DFT results

At the GGA-PBEsol level, a (11-20) slab of Y2ScGaN4 (R3m, No. 160) (slab thickness = 4.9 Å) shows an ionization energy of 3.36 eV.
At the GGA-PBEsol level, a gallium-on-silicon substitution (GaSi) in GeSiO4 (C2, No. 5) (on 1 of 6 sublattice sites) shows a total spin magnetic moment of the cell of 1 μ_B and a maximum atom-resolved spin moment of 0.161 μ_B.